[DFT (PBEsol)] RuNi2Si6 [P-3m1]: density of states within about 0.2 eV of the Fermi level = 0.258 states/eV per atom, shear modulus (Hill average) = 53.51 GPa, Young's modulus (Hill average) = 144.7 GPa, elastic constant C11 = 230.1 GPa, elastic constant C12 = 129.9 GPa, elastic constant C13 = 112.3 GPa
[DFT (PBE)] potassium tetrachloroplatinate [P4/mmm], point defect Se_Cl, 1/16 substitution: net spin moment of the cell = 1 μB, largest spin moment on one atom = 0.269 μB